Formula & Space group & Case & Method & Result & expt. \\
\hline
(11$\bar{2}$2)-oriented omega-phase zirconium surface & - & - & r2SCAN+D4 & work function Φ 3.66 eV & Zr (P63/mmc): work function = 4.05 eV (thermionic) \\
LiMoO$_2$ & P$\bar{1}$ & - & r²SCAN & a-axis lattice thermal conductivity at room temperature (r2SCAN, phonon BTE) 6.98 W/(m·K); b-axis lattice thermal conductivity at room temperature from the Boltzmann transport equation with r2SCAN 6.25 W/(m·K); κ$_{ph}$ ∥ c (300 K, BTE, r2SCAN) 3.16 W/(m·K); Λ at κ$_{cum}$/κ$_L$ = 0.5 (r2SCAN phonon BTE, 300 K) 21.9 nm; r2SCAN-BTE orientationally averaged lattice thermal conductivity at room temperature in the isotopically pure limit 5.26 W/(m·K); four-phonon contribution to the total scattering rate of heat-carrying phonons at room temperature (BTE, r2SCAN) 22.0 % & - \\
CoBO$_3$ & R$\bar{3}$c & temperature: 300 & r²SCAN & r2SCAN Boltzmann-transport lattice thermal conductivity κ$_l$ along the best-conducting direction at room temperature 70.56 W/(m·K); r2SCAN-BTE orientationally averaged lattice thermal conductivity at room temperature in the isotopically pure limit 69.15 W/(m·K); four-phonon contribution to the total scattering rate of heat-carrying phonons at room temperature (BTE, r2SCAN) 2.0 %; Λ at κ$_{cum}$/κ$_L$ = 0.5 (r2SCAN phonon BTE, 300 K) 127.9 nm; a-axis lattice thermal conductivity at room temperature (r2SCAN, phonon BTE) 70.56 W/(m·K); b-axis lattice thermal conductivity at room temperature from the Boltzmann transport equation with r2SCAN 70.56 W/(m·K) & - \\
Cr$_8$O$_{21}$ & P$\bar{1}$ & - & r2SCAN+U & mean atomic volume 14.0 A^3/atom & - \\